a mean-field microkinetic model on r²SCAN+rVV10//rev-vdW-DF2 (worse than guessing on published processes) run on thermal ALD of Ir on Ir(111) from Ir(C2H4)2(acac), then chd, doses: 10 Pa for 2 s then 100 Pa for 10 s, with 5 s purges, acac: acetylacetonate, chd: 1,3-cyclohexadiene (remark: this model missed its lab check; the model has no sink for the precursor's carbon, so any that stays limits growth; no growth of Ir; that may be false, as this functional puts deposition too far uphill) finished: net Ir loading per cycle at T = 100 °C = 0.020 atoms/nm²
HSE06 on r²SCAN geometries run on a-In–Ga–Zn–O with cation ratio In:Ga:Zn = 3:2:1, O atom (bonded to 1 In and 2 Ga; to 2 In and 2 Ga without the defect; 2.35 Å from the defect) at an O vacancy (charge +2; the missing O was bonded to 1 In and 2 Ga; nearest metals Ga at 1.9 Å, Ga at 2.1 Å, In at 2.1 Å, In at 3.3 Å and Ga at 3.5 Å) (remark: such values missed their lab check; a learned potential made the glass; includes a lasting rearrangement of the glass) finished: oxygen-17 quadrupolar coupling C_Q = 5.00 MHz
r2SCAN meta-GGA run on a-In-Ga-O (cation ratio In:Ga = 1:2), Ga atom (bonded to 4 O; to 5 O without the defect; 2.49 Å from the defect) at an O vacancy holding one H (charge +1; as H on metal; the missing O was bonded to 2 In and 2 Ga; nearest metals Ga at 1.9 Å, In at 2.1 Å, In at 2.3 Å, Ga at 2.5 Å and Ga at 3.7 Å) (remark: not checked against measurements; a learned potential made the glass; the structure isn't a minimum in HSE06; without the cell's charged background, about 0.2 eV higher per unit of positive charge; with the core hole its sign may differ) finished: initial-state ΔBE(Ga 1s) vs. the Ga mean in the defect-free film = 0.42 eV, Ga 1s BE shift (initial state only, same atom, defective minus pristine) = 0.24 eV
r²SCAN on r²SCAN+rVV10 geometries run on bare m-HfO2(001) surface, surface Hf atom (bonded to 6 O, and to O of the adsorbate; 1.1 Å below the adsorbate-free surface's top heavy atom) beside intact adsorbed hexafluoroacetylacetone (enol), surface coverage 0.95 nm⁻² (remark: the surface is metastable, as it has a lower form; at best metastable, as a reacted form is lower; a bond of the surface opens) finished: initial-state Bader charge of Hf (no core hole) = 2.65 e, Bader charge of Hf with the core hole (hole charge included) = 2.80 e
r2SCAN meta-GGA run on amorphous SnO2 with one added K atom, charge: +1, configurational average over supercells (remark: not checked against measurements; a learned potential made the glass) finished: barrier for 10 Å migration out of its deepest site = 3.88 eV
ωB97X-D3(BJ) run on intermediate of the gas-phase abstraction Ta(CH3)3Cl2 + SiCl3 → Ta(CH3)3Cl + SiCl4, doublet, with both the old and the new bonds, off the path finished: Ta–Cl distance (bond broken in the reaction) = 2.57 Å, Mayer bond index of the Ta-Cl bond that the reaction cleaves = 0.53, separation of the silicon and chlorine atoms between which the reaction forms a bond = 2.28 Å, Si-Cl MBO (bond formed on reaction) = 0.70
r²SCAN+rVV10//rev-vdW-DF2 run on reaction SiH3N(CH3)2* → N(CH3)2* + SiH3* on Si-terminated MnP-type RhSi(011) (axes b < a < c) precovered with 3.8 CH2CHCH2 per nm², surface cell area 1.58 nm² (remark: the same calculation in rev-vdW-DF2 missed its lab check on clean surfaces' barriers; the layer has a lower arrangement that the search missed; the layer rearranges into a higher form than its reference, and a lower one may exist; only an estimate, as no saddle converged) finished: change in transition-state energy from the clean surface, with both energies relative to the gas = 0.49 eV
r²SCAN+rVV10 run on clean (001) surface of GaAs in the β2(2×4) structure, reaction Si2H6(g) → SiH3* + SiH3* (dissociative adsorption) at the two atoms of one dimer (bare As and bare As), top-layer dimer, 2.55 nm² cell (remark: this method missed its lab check on barriers) finished: E_a (relative to the adsorbed state) = 2.10 eV, E_TS − E(separated reactants) = 1.59 eV, reverse barrier = 0.74 eV, overall kinetic barrier (largest cumulative energy climb between any state and a later one) = 2.10 eV
r²SCAN on HSE06 geometries run on diamond (C), substitutional Ag impurity, charge +1, spin 1, about C3v symmetry, nucleus: C with 4 C at 1.48 to 1.56 Å, 1.48 Å from the atom with the most spin, mean of 6 alike (remark: in a test radical the isotropic part was over 25% off the all-electron value) finished: ¹³C Fermi contact term a = -7.36 MHz, b(¹³C) (where A∥ = a + 2b) = 0.89 MHz
ωB97X-D3(BJ) run on gas-phase protolysis transition state [Sn(CH3)4···CH3C(O)OH]‡ leading to Sn(CH3C(O)O)(CH3)3 + CH4, reaction path with spin multiplicity 1 finished: Sn-C distance (breaking bond) = 2.39 Å, Mayer bond order of the breaking Sn–C bond = 0.57, H-O distance (breaking bond) = 1.32 Å, Mayer bond order of the breaking H–O bond = 0.38, Sn-O distance (forming bond) = 2.43 Å, forming-bond Sn-O Mayer BO = 0.34
LAK on r²SCAN geometries run on a-In–Ga–Zn–O with cation ratio In:Ga:Zn = 2:1:1, O atom (bonded to 4 In; 4.00 Å from the defect) at an O vacancy holding one H (charge +1; as H on metal; the missing O was bonded to 1 In, 2 Ga and 1 Zn; nearest metals Ga at 1.8 Å, Zn at 1.8 Å, In at 2.2 Å, Ga at 2.9 Å and In at 3.7 Å) (remark: such values missed their lab check; a learned potential made the glass) finished: oxygen-17 quadrupolar coupling C_Q = -1.97 MHz
LAK ΔSCF on r²SCAN geometries run on pair of (001) TiN electrodes separated by amorphous HfO2 and amorphous SiO2 (stack enriched in O by 1.7 atoms/nm²), Si atom (bonded to 3 O at 1.64 to 1.65 Å and 1 N at 1.67 Å; bonded to the added N; 3.6 Å into the amorphous SiO2 from the electrode's outer plane) at N on O's site (2.1 Å into the amorphous SiO2 from the electrode's outer plane) in a stack (remark: atoms' shifts narrowly missed their lab check; one small model of the interface; the stack has a lower, rebuilt form; the oxide's binding energies are probably too high) finished: Si 2p core-electron binding energy (CEBE) from the Fermi level, with one-line calibration to experiment = 102.18 eV